Computed values

crystal & space group & case & method & remark & conduction-band effective mass [mₑ] \\
\hline
ordered PbZr0.5Ti0.5O3 & R3m, rhombohedral & -0.5% equibiaxial strain in (0001) & r²SCAN & - & 1.38 \\
beryllium lead fluoride (BePbF4) & Pnma, orthorhombic & - & rev-vdW-DF2 & - & 0.80 \\
Pb4GeSeTe4 & R3m, rhombohedral & +0.8% equibiaxial strain in (0001) & GGA-PBE & doubtful & 0.48 \\
ordered Mg0.375Zn0.625O & Pm, monoclinic & under uniaxial strain of +1% in the [001] direction & PW91 & - & 0.24 \\
LiSbTi2S6 & R3, rhombohedral & under uniaxial strain of +1.5% in the [0001] direction & GGA-PBE & - & 1.07 \\
In3Al3P4As2 & Cm, monoclinic & - & PBEsol+D3 & - & 0.30 \\
InSc3N4 & Pmm2 & +1% biaxial strain in the (001) plane & r²SCAN & - & 0.77 \\
Sr2AlTaO6 (strontium aluminum tantalate) & P4/mmm, tetragonal & - & LDA & - & 0.40 \\